DFT results

An In atom (bonded to 6 O; 2.59 Å from the defect) at interstitial H (charge +1; as a hydroxyl; nearest metals Zn at 2.2 Å, In at 2.5 Å, In at 2.6 Å, Ga at 2.6 Å and In at 2.7 Å) in amorphous-phase InGaZnO4 was studied in HSE06 on r2SCAN geometries (remark: such values missed their lab check, which had only other elements; a learned potential made the glass), where its C_Q (e²qQ/h) of ¹¹⁵In equals -160 MHz.